Computed values

We ran ωB97M-V/SMD//B3LYP-D4 on aqueous scission of the Si-Si bond in SiHF-Si by F⁻ together with NH4⁺ on the edge of a 10-atom silicon cage terminated with H, a cluster model of Si (100) (3 additional explicit water molecules, 1 M preassociated etchant, associative pathway) (remark: this method missed its lab check) and found that its E_el(reactant complex) − E_el(separated reactants) is -53.3 kJ mol⁻¹, its E_el(INT1, adduct) − E_el(separated reactants) is -67.1 kJ mol⁻¹, its E_el(INT2, bond cleaved, new group on the center) − E_el(separated reactants) is -14.8 kJ mol⁻¹, its electronic energy of transition state 3, where the silicon–oxygen bond forms, relative to infinitely separated reactants is -15.2 kJ mol⁻¹, its E_rel(Int3) vs. separated reactants, bond broken, new group on the centre is -16.5 kJ mol⁻¹ and its ΔE_elec of hydrogen-transfer TS4 relative to infinitely separated reactants is -1.0 kJ mol⁻¹. We ran r2SCAN on the phosphorus–phosphorus complex (P(Ge)–P(Ge)) in Ge (D3d-symmetric configuration, charge 0, lattice fixed at experiment) (remark: the cell may be too small; may depend on the cell's size and k-points) and found that its d_avg(P–Ge) for the second of two defect P atoms (3 Ge neighbors) is 2.354 Å, its ⟨d(P–Ge)⟩ over 3 Ge neighbors of one of the defect's two P atoms is 2.354 Å and its net spin magnetic moment is 0 μB. We ran r²SCAN ΔSCF on an O atom (neighbours In at 2.09 Å (which has 5 O), In at 2.21 Å (5 O), In at 2.25 Å (5 O), In at 2.29 Å (6 O); 2.47 Å from the defect) at an O vacancy with one H 3.4 Å away (charge -1; as H on metal; the missing O was bonded to 3 In and 1 Zn; the metals nearest to the vacant site are In at 1.7 Å, In at 2.0 Å, In at 2.4 Å, In at 2.5 Å and Zn at 3.7 Å) in non-crystalline In-Zn oxide of metal composition In:Zn = 5:1 (remark: not checked against measurements; a learned potential made the glass; the structure isn't a minimum in HSE06; it may ionize in a larger cell; metals trap two of the electrons, and in HSE06 such forms are almost never as stable as charge +1; without the cell's charged background, about 0.2 eV higher per unit of positive charge) and found that its O 1s chemical shift in binding energy, referenced to the average of all O sites in the defect-free film is 0.11 eV. When a zinc-for-indium substitution in bixbyite In2O3 (C2-symmetric In site, neutral, 1 unpaired electron, 1e20 defects/cm³, 300 K, relaxation-time approximation) is calculated with PBEsol (partly with r²SCAN force constants) + T-matrix and Boltzmann transport (remark: the same calculation in r2SCAN missed its lab check; leaves out scattering by the defect's spin or reorientation; the change in the bonds probably reaches beyond the atoms calculated; sensitive to a small gap between the defect's levels), the frequency below which phonons contribute 50% of κ_L is 1.5 THz and the cutoff phonon mean free path for 50% accumulation of κ_lat is 130 nm.